First-principles data

YTaSi2 (Pmc21), (010) surface, 5.3 Å film by PBE → DOS within ~0.2 eV of E_F 0.856 states/eV per atom
silver sulfide AgS (No. 15), (010)-oriented surface, film thickness 8.5 Å by PBEsol → DOS within ~0.2 eV of E_F 0.628 states/eV per atom
cobalt silicide CoSi2, (111)-oriented film, t ≈ 12 Å, outermost Si atoms replaced with Ta by LDA → DOS within ~0.2 eV of E_F 0.345 states/eV per atom
ThCr2Si2-type LaIr2Si2, (100)-oriented surface, film thickness 4.1 Å by PBEsol → DOS within ~0.2 eV of E_F 0.712 states/eV per atom
hafnium tantalum silicide HfTa2Si6, (001)-oriented film, approximately 13 Å in thickness, {0001}-oriented in the parent hexagonal frame, tin in place of the outermost silicon by PBE (remark: doubtful) → DOS within ~0.2 eV of E_F 0.451 states/eV per atom
Pd5Cu2 (C2/m) by PBEsol → DOS within ~0.2 eV of E_F 1.271 states/eV per atom
indium lead telluride InPb4Te5 (No. 139) by r2SCAN+SOC → DOS within ~0.2 eV of E_F 0.195 states/eV per atom
AgInSSe (No. 160), (11-20)-oriented surface, film thickness 5.8 Å by PBEsol → DOS within ~0.2 eV of E_F 0.492 states/eV per atom
TiSnSe4 (C2/m) by PBE+D3(BJ) → DOS within ~0.2 eV of E_F 0.342 states/eV per atom
PtIrGeSi (No. 31), (100)-oriented surface, film thickness 3.6 Å by PBE → DOS within ~0.2 eV of E_F 0.446 states/eV per atom
NiCo2SiGe (P-6m2) by vdW-DF → DOS within ~0.2 eV of E_F 0.885 states/eV per atom
Mg-W compound MgW (No. 65), (100)-oriented surface, film thickness 6.7 Å by LDA → DOS within ~0.2 eV of E_F 0.965 states/eV per atom
Au-Cu-Fe-Bi compound AuCuFe2Bi2, (001)-oriented film, ≈8-Å-thick layer by PBE → DOS within ~0.2 eV of E_F 1.064 states/eV per atom, degree of spin polarisation around E_F -65.32 %, max. atomic spin moment m_s 2.770 μ_B
Ti-Mo compound TiMo (No. 65), (010)-oriented surface, film thickness 13.9 Å by revPBE → DOS within ~0.2 eV of E_F 1.272 states/eV per atom
cobalt nickel silicide CoNi2Si6 (No. 139), (100)-oriented surface, film thickness 7.6 Å by r²SCAN → DOS within ~0.2 eV of E_F 0.245 states/eV per atom
barium silicide BaSi, (001)-oriented film, ≈10-Å-thick layer by PBEsol → DOS within ~0.2 eV of E_F 0.761 states/eV per atom
Hf2VSe6 (C2/m) by PBE+D3(BJ) → DOS within ~0.2 eV of E_F 0.515 states/eV per atom, degree of spin polarisation around E_F 76.54 %, max. atomic spin moment m_s 1.241 μ_B
NiAs-type BiNi, (10-10)-oriented surface, film thickness 10.7 Å by PW91 → DOS within ~0.2 eV of E_F 0.685 states/eV per atom
tantalum molybdenum nitride TaMo3N4 (No. 164), (10-10)-oriented surface, film thickness 12.3 Å by r²SCAN → DOS within ~0.2 eV of E_F 0.426 states/eV per atom
iron cobalt boride Fe3CoB2 (No. 42), (110)-oriented surface, film thickness 3.5 Å by LDA → DOS within ~0.2 eV of E_F 0.984 states/eV per atom, degree of spin polarisation around E_F -38.42 %, max. atomic spin moment m_s 2.166 μ_B
copper aluminum telluride CuAlTe2 (No. 166), (11-20)-oriented surface, film thickness 6.0 Å by PBE → DOS within ~0.2 eV of E_F 0.409 states/eV per atom
niobium tungsten titanium oxide NbWTi2O8 (No. 71), (001)-oriented surface, film thickness 3.4 Å by PBEsol → DOS within ~0.2 eV of E_F 0.623 states/eV per atom
Ag-Cu-Al compound AgCu2Al3 (No. 5), (100)-oriented surface, film thickness 6.8 Å by optB88-vdW (remark: doubtful) → DOS within ~0.2 eV of E_F 0.364 states/eV per atom
Ag-Cu compound AgCu (No. 129), (110)-oriented surface, film thickness 7.9 Å by LDA (remark: doubtful: the k-mesh, or the interpolation on it, may be too coarse) → DOS within ~0.2 eV of E_F 0.351 states/eV per atom